1. Ca2Pt2Cd (space group Immm): r2SCAN + Boltzmann transport (remark: this method missed its lab check) phonon-limited electrical resistivity along a at 673 K 20.5 μΩ cm, b-axis phonon-limited resistivity at 673 K 24.0 μΩ cm, c-axis phonon-limited resistivity at 673 K 32.6 μΩ cm, direction-averaged phonon-limited resistivity at 673 K 24.8 μΩ cm
2. HfAu3 (space group Pmmn), with the a axis shorter than b: RPBE + Boltzmann transport (remark: the same calculation in r2SCAN missed its lab check) phonon-limited electrical resistivity along a at 673 K 56.7 μΩ cm, b-axis phonon-limited resistivity at 673 K 36.3 μΩ cm, c-axis phonon-limited resistivity at 673 K 81.2 μΩ cm, direction-averaged phonon-limited resistivity at 673 K 52.2 μΩ cm
3. CaNiIn4 (space group Cmcm): r2SCAN + SOC + Boltzmann transport (remark: the same calculation in r2SCAN missed its lab check) phonon-limited electrical resistivity along a at 673 K 23.2 μΩ cm, b-axis phonon-limited resistivity at 673 K 51.1 μΩ cm, c-axis phonon-limited resistivity at 673 K 37.5 μΩ cm, direction-averaged phonon-limited resistivity at 673 K 33.6 μΩ cm